Simulation summary

Compound; Space group; Theory; Remark; Result
CuSe3ThTl; Cmcm; DFT-HSE06; -; calculated E_gap 2.53 eV
Ge2SmZn2; I4/mmm; DFT-PBE; 4f moments left out; net magnetization 0.00 μ_B/atom
Pd3V; Pm-3m; DFT-PBE; -; "density 10.35 g/cm³; E_hull (compound itself excluded from the hull) 19 meV per atom; cohesive energy per atom 4.37 eV/atom; density of states at the Fermi level 1.30 per eV per atom"
Ba2BiFeO6; Fm-3m; r2SCAN+U; -; enthalpy of formation -2.18 eV/atom